fluorinated silicate glass (SiOF) containing 7 at.% F (Si$_{36}$F$_8$O$_{68}$ cell), reaction Si-O + H2S → Si-SH + H-O of one molecule with one Si-O bond, attack at the Si of one SiO4 unit, 1.61 Å bond taken as typical, leaving O shared by 2 Si with a bridging angle of 168°
functional: PBE0-D3(BJ) on r2SCAN+rVV10 geometries
remark: not checked against measurements; the glass is a bond-switching model
energy of the molecule beside the bond before it reacts (relative to the free gas and the empty glass): 0.20 eV

amorphous Nb2O5, reaction Nb-O + CH3OH → Nb-OCH3 + H-O of one molecule with one Nb-O bond, at one 2.05 Å bond picked as typical, with the attacked Nb bonded to 7 O, and the leaving O to 2 Nb at an angle of 110° to the bond
functional: r2SCAN on r2SCAN+rVV10 geometries
remark: not checked against measurements; a learned potential made the glass; other bonds change too; the search is unsure in glasses with a metal
energy of the molecule beside the bond before it reacts (relative to the free gas and the empty glass): -0.07 eV

a-GeS$_2$, reaction S-S + NH3 → S-NH2 + H-S of one molecule with one S-S bond, at one 2.05 Å bond picked for a low transition state and for a low product, with the attacked S bonded to 1 S and 1 Ge, and the leaving S to 1 S and 1 Ge at an angle of 104° to the bond
functional: rev-vdW-DF2 on r2SCAN+rVV10 geometries
remark: not checked against measurements; a learned potential made the glass; other bonds change too
energy of the molecule beside the bond before it reacts (relative to the free gas and the empty glass): -1.39 eV

amorphous Si4O5N2, reaction Si-O + HCl → Si-Cl + H-O of one molecule with one Si-O bond, at one 1.62 Å bond picked as typical, with the attacked Si bonded to 3 O and 1 N, and the leaving O to 2 Si at an angle of 124° to the bond
functional: rev-vdW-DF2 on r2SCAN+rVV10 geometries
remark: not checked against measurements; a learned potential made the glass
energy of the molecule beside the bond before it reacts (relative to the free gas and the empty glass): -0.01 eV

P-doped amorphous SiO2 (PSG) with eight Si atoms for every P atom (simulation cell Si$_{32}$P$_4$O$_{74}$), reaction Si-O + H2S → Si-SH + H-O of one molecule with one Si-O bond, attack at the Si of one SiO4 unit, 1.62 Å bond taken as typical, leaving O shared by 2 Si with a bridging angle of 148°
functional: PBE0-D3(BJ) on r2SCAN+rVV10 geometries
remark: not checked against measurements; the glass is a bond-switching model
energy of the molecule beside the bond before it reacts (relative to the free gas and the empty glass): 0.76 eV

silicon-rich hydrogenated amorphous silicon nitride (SiN:H) with 13% H (modelled as Si52N56H16), reaction Si-H + NH3 → Si-NH2 + H2 of one molecule with one Si-H bond, at one 1.49 Å bond picked for a low transition state, with the attacked Si bonded to 2 H and 2 N, and the leaving H to 1 Si
functional: r2SCAN on r2SCAN+rVV10 geometries
remark: not checked against measurements; the glass is a bond-switching model
energy of the molecule beside the bond before it reacts (relative to the free gas and the empty glass): 0.02 eV

amorphous SiC:H dielectric whose H atomic fraction is 42% (represented by Si$_{40}$C$_{44}$H$_{60}$), reaction Si-Si + CH3OH → Si-OCH3 + H-Si of one molecule with one Si-Si bond, at a 2.38 Å bond chosen as representative, where the Si under attack is bound to 3 C and 1 Si and the departing Si to 3 C and 1 Si, the latter's back bonds at 97°, 109° and 115° to the bond
functional: PBE0-D3(BJ) on r2SCAN+rVV10 geometries
remark: not checked against measurements; the glass is a bond-switching model
energy of the molecule beside the bond before it reacts (relative to the free gas and the empty glass): -0.64 eV

Si$_{32}$C$_{16}$O$_{48}$H$_{32}$ supercell representing OSG (SiCOH) with one CH$_2$ bridge per three oxygen bridges, reaction Si-C + CH3OH → Si-OCH3 + H-C of one molecule with one Si-C bond, scissile bond of 1.84 Å chosen to give a low-energy product, attacked Si center bearing 3 O and 1 C, departing C bearing 2 H and 2 Si, angled 106°, 111° and 117° from that bond
functional: PBE0-D3(BJ) on r2SCAN+rVV10 geometries
remark: not checked against measurements; the glass is a bond-switching model
energy of the molecule beside the bond before it reacts (relative to the free gas and the empty glass): -0.66 eV

a-In$_2$O$_3$, reaction In-O + H2 → In-H + H-O of one molecule with one In-O bond, at one representative 2.23 Å In–O bond, attacked In coordinated by 6 O, leaving O by 4 In at 101°, 103° and 114° to that bond
functional: r2SCAN+rVV10
remark: not checked against measurements; a learned potential made the glass; other bonds change too; the search is unsure in glasses with a metal
energy of the molecule beside the bond before it reacts (relative to the free gas and the empty glass): 1.19 eV